Simulation summary

With PBEsol on HSE06 geometries, we obtain for a defect pair of a substitutional carbon impurity at the aluminum site and a substitutional magnesium impurity at the aluminum site in α-Al2O3 (space group R-3c) (charge +3, spin 3/2, about C1 symmetry, nucleus: O with 3 Al at 1.87 to 2.01 Å, 2.75 Å from the atom with the most spin) (remark: the ground state is unsure) a ¹⁷O isotropic hyperfine coupling constant of -9.64 MHz, an electron–nuclear dipolar coupling constant T for ¹⁷O (A∥ = A_iso + 2T) of -27.1 MHz, an eQV_zz/h at the ¹⁷O nucleus of -6.98 MHz and a Voronoi spin population of the atom of 0.560 electrons.
Calculations on a substitutional rhodium impurity at the hafnium site in ordered Hf0.5Zr0.5O2 (space group Pc) (polar orthorhombic phase, Hf and Zr in alternate (001) planes, charge -2, spin 1/2, about C1 symmetry, nucleus: O with 1 Hf at 2.13 Å, 1 Rh at 2.13 Å and 2 Zr at 2.15 to 2.22 Å, 2.13 Å from the atom with the most spin) with r2SCAN on HSE06 geometries (remark: in a test radical the isotropic part was over 25% off the all-electron value) yield a ¹⁷O isotropic hyperfine coupling constant of -10.2 MHz and an electron–nuclear dipolar coupling constant T for ¹⁷O (A∥ = A_iso + 2T) of -1.28 MHz.
With DD-PBE0 on HSE06 geometries, we obtain for Fe on La's site in hexagonal La2O3 (space group P-3m1) (charge +1, spin 3, about Cs symmetry, nucleus: O with 1 Fe at 1.92 Å and 3 La at 2.37 Å, 1.92 Å from the atom with the most spin) a ¹⁷O isotropic hyperfine coupling constant of -9.86 MHz, an electron–nuclear dipolar coupling constant T for ¹⁷O (A∥ = A_iso + 2T) of -2.43 MHz, an eQV_zz/h at the ¹⁷O nucleus of -2.16 MHz and a Voronoi spin population of the atom of 0.192 electrons.
Calculations on Rh on Hf's site in monoclinic HfO2 (space group P21/c) (charge 0, spin 1/2, about C1 symmetry, nucleus: O with 3 Hf at 2.15 to 2.30 Å and 1 Rh at 2.17 Å, 2.17 Å from the atom with the most spin) with r2SCAN on HSE06 geometries (remark: in a test radical the isotropic part was over 25% off the all-electron value) yield a ¹⁷O isotropic hyperfine coupling constant of -7.22 MHz and an electron–nuclear dipolar coupling constant T for ¹⁷O (A∥ = A_iso + 2T) of -2.65 MHz.